## short-circuited Mo(110)/Pca2_1-Hf0.5Zr0.5O2(001)/Mo(110) heterostructure, film 8 cation planes thick, ordered alloying, bcc Mo at the film's in-plane lattice constant, sharp monodomain, cubic fluorite reference for P, Al monolayer substituting the top electrode's film-side first plane, polarization pointing from the bottom interface toward the top
TASK on r2SCAN+rVV10 geometries results
remark: not checked against measurements
change in the top-interface n-type Schottky barrier height relative to the unmodified interface: -1.11 eV

## Mo(110)/w-Al0.67Sc0.33N(0001)/Mo(110) capacitor in short circuit, 8 cation planes thick, ordered alloy with zigzag chains of the rarer cation, bcc Mo strained to fit the film, abrupt single-domain model, with Ru in place of the metal of the electrode's first plane at its top interface, polarized away from the top interface
RPBE on r2SCAN+rVV10 geometries results
remark: not checked against measurements; an electrode reconstructed
change in the top-interface n-type Schottky barrier height relative to the unmodified interface: 0.48 eV